PBEsol on HSE06 geometries run on monoclinic HfO2 (P21/c), In on Hf's site next to Ti on Hf's site, charge 0, spin 1/2, about C1 symmetry, nucleus: Hf with 7 O at 2.04 to 2.21 Å, 2.21 Å from the atom with the most spin (remark: hardly checked against measurements for such a metal; a lower, rearranged state exists; the isotropic part lacks core polarization) finished: isotropic component of the ¹⁷⁷Hf hyperfine tensor = -11.8 MHz, ¹⁷⁷Hf anisotropic hyperfine parameter b (A∥ = a + 2b) = -0.30 MHz
HSE06//r²SCAN+rVV10 run on anatase TiO2(001) fluorinated with 4.7 terminal F nm⁻², with 2.3 O nm⁻² each exchanged for 2 F, removal of one surface atom as TiF4(g), cell area 1.28 nm² (remark: not checked against measurements; a rebuilt layer, which a real surface needn't reach; an upper bound) finished: lowest removal energy found among the sites, with any ligands supplied by the surface = 3.87 eV
ωB97M-V/SMD//B3LYP-D4 run on the aqueous cleavage of the Si-N bond of Si(OH)3-NHSiH3 (a cluster model of silicon nitride) by HF, no further explicit waters, etchant at 1 mol/L, associative path (remark: this method missed its lab check) finished: reactant complex (RC) electronic energy relative to infinitely separated reactants = -29.1 kJ mol⁻¹, relative electronic energy of TS1 (Si–F formation and H transfer, separated reactants set to zero) = 3.4 kJ mol⁻¹, ΔE_el(separated reactants → intermediate adduct) = -97.4 kJ mol⁻¹, relative electronic energy of TS2 (Si-N scission, separated reactants as zero) = -71.0 kJ mol⁻¹, E_elec(PC) rel. to isolated reactants = -93.2 kJ mol⁻¹
ωB97M-V/C-PCM//B3LYP-D4 run on Si–Ge bond scission in SiH2(OH)-GeH3, a molecular model of SiGe, via acidic hydrolysis with H3O⁺ in water, 3 extra explicit H2O, [etchant] = 1 M, direct route, no adduct (remark: this method missed its lab check; probably too high, as the hydronium must stay beside the bond; ωB97M-V's barriers for Ge and SiGe are far above those from measured etch rates) finished: largest free energy barrier at 25 °C measured from the reactants or any preceding minimum = 148.0 kJ mol⁻¹, log10 of the pseudo-first-order Eyring rate constant per bond in s⁻¹ at 25 °C and 1 mol/L etchant = -13.1
r²SCAN run on cubic purple plague (AuAl2) (#225), Cl in an interstitial position (Cl_i), with one gold atom dislodged from its original site finished: relaxation volume in a 192-site supercell = 27.3 Å3, separation between the defect atom and its nearest Al neighbour = 2.56 angstrom, Bader charge on the Cl point-defect atom = -1.07 e
HSE run on cubic yttria (#206), O–O defect pair (O_i–O_i), charge -1, spin 1/2, about C1 symmetry, nucleus: O with 4 Y at 2.22 to 2.29 Å, 2.78 Å from the atom with the most spin (remark: this charge is never the stable one) finished: ¹⁷O isotropic hyperfine coupling constant = -5.16 MHz, anisotropic part b of the ¹⁷O hyperfine interaction (A∥ = a_iso + 2b) = -4.87 MHz, ¹⁷O C_Q = -0.76 MHz, EFG asymmetry parameter η = 0.73, Voronoi atomic spin population ρ = 0.027 electrons, s-orbital spin population in the atom's PAW sphere = 0.001 electrons
r²SCAN-D4//ωB97X-D3(BJ) run on reactant complex of the gas-phase protolysis WH2Cp2 + H2O2 → WH(OOH)Cp2 + H2, multiplicity: singlet (remark: not checked against measurements) finished: H − H(separated reactants) at 298 K = -35.0 kJ mol⁻¹
HSE06 on r²SCAN+rVV10 geometries run on ZnO in the flat-layer P6_3/mmc-type hexagonal structure (planarity imposed), 25% of cation sites occupied by Cd, wz (0001) in-plane lattice, ε_∥ = -3%, 1 SQS, Zn36Cd12O48 (remark: not checked against measurements) finished: energy relative to the wurtzite film = 347.5 meV per formula unit
LAK on r²SCAN geometries run on amorphous form of Ga2O3, Ga atom (bonded to 4 O; 3.54 Å from the defect) at interstitial H (charge +1; as a hydroxyl; nearest metals Ga at 2.4 Å, Ga at 2.4 Å, Ga at 2.8 Å, Ga at 3.0 Å and Ga at 3.3 Å) (remark: such values missed their lab check; a learned potential made the glass) finished: C_Q (e²qQ/h) of ⁷¹Ga = -13.7 MHz
r²SCAN+rVV10 run on p(2×2) asymmetric-dimer phase of bare Ge(100), band of the Mo-Cl stretch of Cl bonded to Mo (one mode per cell) at the reacting site before the step MoO2Cl* → MoO2* + Cl* (earlier: MoO2Cl2 dissociates at its bond to Cl), simulation cell of 1.3 nm² finished: mean length of the bonds involved in the stretch = 2.260 angstrom, axial component of the bond's Cartesian interatomic force constant = 14.1 eV/Å²
r²SCAN on HSE06 geometries run on 4H-silicon carbide (#186), substitutional Be impurity at the C site (Be_C), 4H polytype, charge +3, spin 1/2, on the quasi-cubic site of C, about C1 symmetry, nucleus: C with 4 Si at 1.84 to 1.90 Å, 3.64 Å from the atom with the most spin finished: Voronoi atomic spin population ρ = 0.026 electrons
ωB97X-D3(BJ) run on the transition state of the gas-phase abstraction Rh(EtCp)(CO)2 + CH3 → Rh(cyclo[C(CH2CH2)CHCHCHCH])(CO)2 + CH4, doublet path finished: imaginary-mode wavenumber (magnitude) = 1848 cm-1, q_Hirshfeld (first reactant fragment) = 0.03 e, total spin population on the atoms of the first reactant = 0.51
DD-PBE0 on HSE06 geometries run on zinc-blende GaAs (F-43m), Ga on As's site next to N on As's site, charge -1, spin 1/2, about C1 symmetry, nucleus: Ga with 1 N at 2.07 Å, 1 Ga at 2.43 Å and 2 As at 2.56 to 2.59 Å, 2.43 Å from the atom with the most spin finished: Voronoi atomic spin population ρ = 0.031 electrons
r²SCAN run on cubic indium phosphide (InP) (#216), Mg_In at the P core of the 30° Shockley partial dislocation, Burgers vector 1/6⟨112⟩, line along ⟨110⟩, glide plane (111), core structure: glide set, with its core atoms paired along the line, one defect per 16.7 Å of line finished: shortest interatomic distance to Mg at the core in charge state -1 = 2.52 angstrom, Löwdin charge on Mg at the dislocation core in charge state -1 = 1.43 e, separation between the most favourable binding site and the centre of the dislocation core in charge state -1 = 2.0 angstrom, excess Voronoi volume, in the undecorated dislocation core, of the lowest-energy site for defect charge -1 = 9.8 %
r²SCAN run on an O vacancy with added H near the interface of amorphous HfO2 on amorphous In2O3, 5.4 Å into the amorphous HfO2 from interface 1 (remark: one site in one model; the defect moves or rebonds away from this site; a lower structure may be missing; the passivant doesn't stay bonded at the defect; includes a wider rearrangement of the stack; not checked against measurements) finished: detachment energy of hydrogen as a free atom when the Fermi level lies at the valence band edge of amorphous In2O3 = 4.48 eV, energy released on binding a free H atom, with the Fermi level at mid-gap of amorphous In2O3 = 3.91 eV, hydrogen binding energy (positive when bound, relative to the free atom) for E_F at the bottom of the conduction band of amorphous In2O3 = 3.35 eV
rev-vdW-DF2 on r²SCAN+rVV10 geometries run on amorphous HfSiO4 network, reaction Si-O + HBr → Si-Br + H-O of one molecule with one Si-O bond, for cleavage of one 1.6 Å bond chosen for its low transition- and final-state energies, with attack on Si bound to 4 O and the leaving O bridging 2 Si at 130° (remark: not checked against measurements; a learned potential made the glass; other bonds change too; the search is unsure in glasses with a metal) finished: energy of the molecular precursor state relative to the gas-phase molecule plus the empty glass = 0.41 eV
ωB97M-V/SMD//B3LYP-D4 run on hydrolytic cleavage of the silicon–nitrogen bond of the SiCN model compound SiF3-N(CH3)SiH3 by H2O in an aqueous medium, neat H₂O, associative path, 3 added explicit H₂O (remark: this method missed its lab check) finished: relative Gibbs energy of the pre-reactive complex (25 °C, separated reactants as zero) = 23.2 kJ mol⁻¹, ΔG_TS1 relative to the sum of the isolated reactants (Si–O bond making, T = 25 °C) = 38.1 kJ mol⁻¹, relative free energy ΔG of the adduct IM1 at 25 °C (separated reactants taken as zero) = 12.4 kJ mol⁻¹, G(TS2) − G(separated reactants) for H transfer at 25 °C = 40.9 kJ mol⁻¹, free energy of intermediate 2 (an adduct) with respect to the isolated reactants at 25 °C = -23.9 kJ mol⁻¹, ΔG of the product complex vs. separated reactants (25 °C) = -63.1 kJ mol⁻¹
PBE0-D3(BJ)/SMD//B3LYP-D4 run on the aqueous cleavage of the Al-P bond of AlCl2(H2O)-PH2 (a cluster model of AlP) by HCl, 3 further explicit waters, etchant at 1 mol/L, its parts already together, a path on which the metal first binds the new group (remark: this method missed its lab check; includes the metal's uptake of water; the metal may hold too few waters) finished: ΔG of the product complex vs. separated reactants (25 °C) = -83.7 kJ mol⁻¹
TASK run on an O vacancy with added 2 H near the interface of Al2SiO5 on GaN(0001), 0.8 Å into the amorphous Al2SiO5 from interface 1, the Ga face, (0001), of GaN against Al2SiO5 (remark: one site in one model; a metastable level in HSE06; the passivant doesn't stay bonded at the defect; its depth differs with its charge; the same calculation in HSE06 missed its lab check) finished: +4/+3 trap level above the GaN valence band edge = 1.63 eV
rev-vdW-DF2 run on a-SiO2 terminated by OH at an areal density of 4.1 nm⁻², band of the Si-O stretch of OH bonded to Si (the lower in wavenumber of 2 such; 2 modes per cell) at the reacting site after the step O-H* + SiMe3(OMe) → O-SiMe2(OMe)* + CH4, simulation cell of 1.5 nm² (remark: not checked against measurements; one small patch, and a learned potential made the glass; the product may have lower forms) finished: IR intensity per cell with the field normal to the surface = 27 km/mol
HSE run on HZO (HfZrO4) (#7), La–Ti defect pair (La_Hf–Ti_Hf), polar orthorhombic phase, alternating Hf/Zr (001) layers, charge state 0, S = 1/2, approximately C1 symmetry (remark: a lower, rearranged state exists) finished: net unpaired spin on all hafnium atoms combined = -0.01 electrons, net unpaired spin on all lanthanum atoms combined = 0.01 electrons, net unpaired spin on all oxygen atoms combined = 1.05 electrons, net unpaired spin on all titanium atoms combined = -0.04 electrons, net unpaired spin on all zirconium atoms combined = -0.01 electrons
HSE06 ΔSCF on r²SCAN+rVV10 geometries run on chlorinated α-Al2O3(0001) (5.1 terminal Cl/nm², 5.1 bridging OH/nm²), O atom (in C4H10AlO; bonded to C and Al, and to Al of the surface) of the adsorbed product of the step O-H* + AlMe2(OiPr) → O-AlMe(OiPr)* + CH4, adsorbed at an areal density of 0.73/nm² (remark: its lab check passed, but had no case like this; the product may have lower forms) finished: O 1s core ionization energy (relative to the vacuum level of the surface with no adsorbate, calibrated using one experimental peak) = 538.66 eV, O 1s relative binding energy (substrate line set to zero) = 0.58 eV
PBE0-D3(BJ)//ωB97X-D3(BJ) run on gas-phase ligand exchange AlF3 + Si(CH3)3(N(CH3)2) → Al(N(CH3)2)F2 + SiF(CH3)3 (remark: not checked against measurements) finished: enthalpy change from reactants to products at 298 K = -18.4 kJ mol⁻¹
r²SCAN+rVV10 run on C2H6 on clean In0.5Ga0.5As(110), undissociated, 0.69 molecules/nm² (remark: the alloy is an ordered stand-in) finished: E_def,surf = 0.00 eV, adsorbate preparation energy = 0.01 eV, interaction term of the adsorption energy, with adsorbate and surface in their deformed geometries = -0.31 eV, E_c^nl contribution to E_ads = -0.17 eV